First-principles data

With RPBE ΔSCF on r²SCAN+rVV10 geometries, we obtain for a surface W atom (bonded to 10 W, and to 2 Si of the adsorbate; level with the adsorbate-free surface's top heavy atom) beside reacted Si2Cl6 (split into ClSi (on W), Cl2Si (on W) and 3 × Cl (on W)) on adsorbate-free W(110) (adsorbed at an areal density of 0.88/nm²) (remark: its lab check passed, but had no case like this; other products may be lower) a BE(W 4f7/2) relative to the Fermi edge with single-line experimental calibration of 30.98 eV and a XPS chemical shift of W 4f7/2 from the substrate component of -0.41 eV.
With RPBE ΔSCF on r²SCAN+rVV10 geometries, we obtain for a W atom (in C5O5W; bonded to 5 C and O, and to 3 Rh of the surface) of the adsorbed product of the step W(CO)5* → W(CO)4* + CO* (earlier: W(CO)6 dissociates at its bond to CO) on adsorbate-free Rh(111) (adsorbed at an areal density of 1.01/nm²) (remark: its lab check passed, but had no case like this; its calibration, in a metal, may not carry over; the product may have lower forms; less sure for a transition metal in a compound) a BE(W 4f7/2) relative to the Fermi edge with single-line experimental calibration of 31.20 eV.
With LAK ΔSCF on r²SCAN geometries, we obtain for the mean line of the regular W atoms inside the electrode in a stack of monoclinic HfO2(010) film with W(110) top and bottom electrodes and 5.6 × 10¹⁴ cm⁻² of extra oxygen (remark: one small model of the interface) a W 4f7/2 XPS peak position in binding energy (EF = 0, calibrated to one measured peak) of 31.16 eV.
With PBEsol ΔSCF on r²SCAN geometries, we obtain for a W atom (bonded to 2 O at 2.14 to 2.41 Å, 1 Al at 2.62 Å and 7 W at 2.63 to 3.18 Å; in the electrode's outer plane) in a stack of amorphous Al2O3 capacitor with W(110) electrodes and 6.2 excess O atoms per nm² (remark: atoms' shifts narrowly missed their lab check; one small model of the interface; the stack has a lower, rebuilt form) a W 4f7/2 XPS peak position in binding energy (EF = 0, calibrated to one measured peak) of 31.28 eV, a W 4f core-level shift relative to the mean binding energy inside the electrode of 0.12 eV, a W 4f BE shift due to initial-state effects, relative to the average BE inside the electrode of 0.24 eV and a W 4f ΔBE (screening contribution, vs. electrode-interior average) of -0.12 eV.
Calculations on a W atom (in C5O5W; bonded to 5 C, and to 3 Co of the surface) of reacted W(CO)6 (split into C5O5W (on Co) and CO (on Co)) on adsorbate-free Co(0001) (adsorbed at an areal density of 1.19/nm²) with RPBE ΔSCF on r²SCAN+rVV10 geometries (remark: its lab check passed, but had no case like this; its calibration, in a metal, may not carry over; other products may be lower; less sure for a transition metal in a compound) yield a BE(W 4f7/2) relative to the Fermi edge with single-line experimental calibration of 30.98 eV.
With PBEsol ΔSCF on r²SCAN+rVV10 geometries, we obtain for a W atom (in Cl3W; bonded to 3 Cl, and to 4 Ru of the surface) of the adsorbed product of the step WCl4* → WCl3* + Cl* (earlier: WCl5 dissociates at its bond to Cl) on adsorbate-free Ru(0001) (adsorbed at an areal density of 0.99/nm²) (remark: its lab check passed, but had no case like this; its calibration, in a metal, may not carry over; the product may have lower forms; less sure for a transition metal in a compound) a BE(W 4f7/2) relative to the Fermi edge with single-line experimental calibration of 31.94 eV.
Calculations on a W atom (in C6O6W; bonded to 6 C) of reacted W(CO)6 (turned into C6H2NO6W (with NH2 from the slab, on Si)) on β-Si3N4(0001) with 6.0 NH2 and 6.0 NH per nm² (coverage 0.67 per nm²) with PBEsol ΔSCF on r²SCAN+rVV10 geometries (remark: its lab check passed, but had no case like this; its calibration, in a metal, may not carry over; other products may be lower; less sure for a transition metal in a compound) yield a binding energy Eb of the tungsten 4f7/2 level with respect to the vacuum level of the surface without adsorbates (calibrated to one measured line) of 35.32 eV.
With r²SCAN ΔSCF on r²SCAN+rVV10 geometries, we obtain for a W atom (bonded to 6 C, and to Ga of the surface) of intact adsorbed W(CO)6 on bare a-InGaZnO4 (adsorbed at an areal density of 0.86/nm²) (remark: its lab check passed, but had no case like this; one small patch, and a learned potential made the glass; its calibration, in a metal, may not carry over; a bond of the surface opens; less sure for a transition metal in a compound) a binding energy Eb of the tungsten 4f7/2 level with respect to the vacuum level of the surface without adsorbates (calibrated to one measured line) of 37.98 eV.